Compound  Symmetry  Theory  Result
triclinic KAg2SbS3  P-1  r2SCAN+rVV10  calculated lowest direct bandgap 1.95 eV
orthorhombic CsGdCdSe3  Cmcm  RPBE  formation energy -1.35 eV atom⁻¹